With HISS, we obtain for CoCu3Al6 [P3m1] an electronic DOS in a window of about ±0.2 eV centered on the Fermi energy of 0.137 states/eV per atom.
With DFT (r2SCAN), we obtain for an Ag2BaInSn(0 1 0) slab [Imm2] (d_slab = 9.6 Å) an electronic DOS in a window of about ±0.2 eV centered on the Fermi energy of 0.464 states/eV per atom.
Calculations on a NbTa2(1 0 0) slab [I4/mmm] (d_slab = 11.5 Å) with DFT (r2SCAN) yield an electronic DOS in a window of about ±0.2 eV centered on the Fermi energy of 1.064 states/eV per atom.
Calculations on a C3FeLa3(0 0 1) slab [Cmcm] (d_slab = 8.2 Å) with hybrid DFT (HSE06) yield an electronic DOS in a window of about ±0.2 eV centered on the Fermi energy of 0.290 states/eV per atom, a spin polarisation of the electronic states near the Fermi level of -0.59 % and a highest spin moment of any atom of 1.924 μ_B.
Calculations on an IrRhSiZn(1 1 0) slab [F-43m] (d_slab = 4.2 Å) with BEEF-vdW (remark: doubtful) yield an electronic DOS in a window of about ±0.2 eV centered on the Fermi energy of 0.569 states/eV per atom.
With DFT (PBEsol), we obtain for a CNb2Si(11-20) slab [P6_3/mmc] (d_slab = 4.8 Å) an electronic DOS in a window of about ±0.2 eV centered on the Fermi energy of 0.399 states/eV per atom.
Calculations on an Ir3Ru(10-10) slab [R-3m] (d_slab = 7.8 Å) with DFT (PBEsol) yield an electronic DOS in a window of about ±0.2 eV centered on the Fermi energy of 1.235 states/eV per atom.
With DFT (LDA), we obtain for a (100) film of IrCuZnGa (about 10 Å thick, with Ag for the outermost Cu) (remark: doubtful) an electronic DOS in a window of about ±0.2 eV centered on the Fermi energy of 0.395 states/eV per atom.
With DFT (PBEsol), we obtain for an ordered LaIn0.5Ga0.5(1 1 0) slab [Fm-3m] (d_slab = 13.5 Å) an electronic DOS in a window of about ±0.2 eV centered on the Fermi energy of 0.836 states/eV per atom.
With optB88-vdW, we obtain for the (101) surface of Nb5Cr4Fe [P4/mmm] (6.0 Å film) an electronic DOS in a window of about ±0.2 eV centered on the Fermi energy of 1.134 states/eV per atom, a spin polarisation of the electronic states near the Fermi level of -4.47 % and a highest spin moment of any atom of 3.601 μ_B.
With hybrid DFT (HSE06), we obtain for Ta4WMn5 [P4/mmm] an electronic DOS in a window of about ±0.2 eV centered on the Fermi energy of 0.229 states/eV per atom.
With HSEsol, we obtain for a (101) film of NbRh (about 11 Å thick, with Ta for the outermost Nb) an electronic DOS in a window of about ±0.2 eV centered on the Fermi energy of 0.466 states/eV per atom.
Calculations on Ca2GaPd6 [C2/m] with hybrid DFT (HSE06) yield an electronic DOS in a window of about ±0.2 eV centered on the Fermi energy of 0.247 states/eV per atom.
With r2SCAN+D3(BJ)-ATM+SOC, we obtain for a B4TaV(11-20) slab [P6/mmm] (d_slab = 4.6 Å) an electronic DOS in a window of about ±0.2 eV centered on the Fermi energy of 0.394 states/eV per atom.
Calculations on the (001) surface of VP4 [C2/c] (8.1 Å film) with r2SCAN+rVV10 yield an electronic DOS in a window of about ±0.2 eV centered on the Fermi energy of 0.535 states/eV per atom.
With rVV10, we obtain for Hf3S4Te2 [C2/m] an electronic DOS in a window of about ±0.2 eV centered on the Fermi energy of 0.155 states/eV per atom, a polycrystalline shear modulus in the Voigt-Reuss-Hill approximation of 19.31 GPa, a Hill Young's modulus E_H of 47.34 GPa and a Poisson's ratio (Voigt–Reuss–Hill average) of 0.226.
With DFT (LDA), we obtain for HfZrMoIr [F-43m] an electronic DOS in a window of about ±0.2 eV centered on the Fermi energy of 0.856 states/eV per atom and an average v_F of 3.834 10⁵ m/s.
Calculations on the (100) surface of Ru2CoNiAl4 [I4/mmm] (6.2 Å film) with DFT (PBEsol) yield an electronic DOS in a window of about ±0.2 eV centered on the Fermi energy of 0.843 states/eV per atom.
With TASK, we obtain for a Mg3Pt7(1 0 0) slab [C2/m] (d_slab = 20.8 Å) an electronic DOS in a window of about ±0.2 eV centered on the Fermi energy of 0.541 states/eV per atom.
Calculations on the (10-10) surface of IrAl2 [P-62m] (18.4 Å film) with DFT (r2SCAN) yield an electronic DOS in a window of about ±0.2 eV centered on the Fermi energy of 0.315 states/eV per atom.
Calculations on a Pt3Zn2(10-11) slab [R-3m] (d_slab = 7.3 Å) with BEEF-vdW yield an electronic DOS in a window of about ±0.2 eV centered on the Fermi energy of 0.572 states/eV per atom.
Calculations on a GeMg2(10-10) slab [P-62m] (d_slab = 6.2 Å) with hybrid DFT (HSE06) (remark: doubtful) yield an electronic DOS in a window of about ±0.2 eV centered on the Fermi energy of 0.483 states/eV per atom.
With AM05, we obtain for a La8PdSn2(0 0 1) slab [C2/m] (d_slab = 19.3 Å) an electronic DOS in a window of about ±0.2 eV centered on the Fermi energy of 1.085 states/eV per atom.
With DFT (PBEsol), we obtain for a CaCuSn(1 0 0) slab [P4/nmm] (d_slab = 8.9 Å) an electronic DOS in a window of about ±0.2 eV centered on the Fermi energy of 0.659 states/eV per atom.